revTPSS predicts that PdSc5Ge2 (Cmcm) has an atomic volume of 20 Å^3/atom.
DFT-r2SCAN gives Co5Pt4 (Cmcm) a ΔEf of -0.1 eV atom⁻¹.
DFT-PBEsol predicts that Pd6Y2B(01-12) surface (R-3m) has a specific surface energy of 1.7 J/m2.
r2SCAN+rVV10 gives ordered Cs0.5K1.5SiAs2 (C2/m) a theoretical bandgap energy of 1.3 eV.
DFT-r2SCAN gives Al2MgSi2O8 (Cmce) a self-trapping energy EST of a hole of 0.82 eV and a STH level depth of 2.40 eV.
r2SCAN+rVV10 predicts that Cd(OH)Cl (R3m) (gap: HSE06, wavelength: 589, thickness: 500) has a theoretical Kane energy at the minimum direct band gap of 0.15 eV.
DFT-r2SCAN gives NbB3O6 (Pm) an atomic volume of 13 Å^3/atom.
PBEsol, with faces that a learned potential relaxed and DFT didn't predicts that BaSr4Zn2HfN6 (P4/nmm) has a nanoparticle formation energy ΔEf at a size of 5 nm, using slab models relaxed only with a machine-learned interatomic potential of -0.723 eV atom⁻¹.
r2SCAN+rVV10 gives NbAg3S4 (P-43m) a B0 of 27 GPa.
DFT-r2SCAN predicts that In2SiO4 (Fd-3m) has a ΔEf of -1.8 eV atom⁻¹.
DFT-r2SCAN predicts that Sn2Mn(111) surface (I4/mcm) has a workfunction of 4.2 eV.
RPBE gives Ga2Y4O9(20-1) surface (P21/c) (remark: on (20−1), next to O and Y) an Ea(H2(g) dissociative adsorption, RPBE) of 0.21 eV and a RPBE transition-state energy for H2 dissociation of 0.21 eV.
DFT-r2SCAN predicts that Hf5Sc5C2N8 (R-3m) has a ΔEf of -1.9 eV atom⁻¹.
r2SCAN+rVV10 gives Sn2Ti (Fddd) a B0 of 96 GPa.
r2SCAN+U gives W12In11PdO48 (Cm) an atomic volume of 12 Å^3/atom.
r2SCAN+rVV10, against HSE06's band edges gives In replacing Sn (In_Sn) in Sn3Sc2Br12 (Ia-3d) a depth of the defect's deepest level from the nearer band edge of 1.58 eV, a position of the defect's donor level below E_CBM of 1.94 eV and an energy of the defect's acceptor level (E_VBM = 0) of 1.58 eV.
DFT (LDA) gives SnRu3 (Cmcm) a density of 11.82 g/cm³, an energy above the convex hull of competing phases of 208 meV/atom and a DOS at the Fermi level of 0.82 per eV per atom.
r2SCAN+rVV10 predicts that KSbO2(010) surface (C2/c) has an IP of 4.1 eV.
DFT-r2SCAN gives Al3Pt5(111) surface (Cmmm) a specific surface energy of 1.8 J/m2.
DFT-r2SCAN gives Al7C3N3 (P63mc) a density of 3.08 g/cm³, an energy above the convex hull of competing phases of 110 meV/atom, an E_coh of 5.56 eV atom⁻¹ and a DOS at the Fermi level of 0.10 per eV per atom. Experiment gives it a density of 3.102 g/cm³ (X-ray density, X-ray diffraction).
DFT-r2SCAN gives Au3LaO6 (P-3m1) a B0 of 88 GPa.
DFT-r2SCAN gives Hf11PdO24(001) surface (P1) (remark: may be polar) a specific surface energy of 1.3 J/m2.
DFT-r2SCAN predicts that Ni4As3P2 (P-6m2) has a ΔEf of -0.3 eV atom⁻¹.
r2SCAN+rVV10 predicts that MgCs2SiTe4 (I-42m) has a B0 of 20 GPa.